Calculated properties

Compound  Case  Theory  Isotropic HFCC for ¹³C [MHz]  Anisotropic ¹³C HFC A_aniso (A∥ = A_iso + 2A_aniso) [MHz]  N↑ − N↓ in the atom's Voronoi cell [electrons]
diamond (carbon)  Co_C, charge 0, spin 1/2, about C2v symmetry, nucleus: C with 4 C at 1.54 to 1.55 Å, 2.99 Å from the atom with the most spin, mean of 4 alike  DD-PBE0 on HSE06 geometries  4.87  0.80  0.004